P21/c ZrO2 with 3.12% of the cations replaced by Ba and 3.12% by W, fully relaxed Zr30BaWO64 supercell, one special quasi-random structure by LDA (remark: not checked against measurements) → mean high-frequency relative permittivity 5.42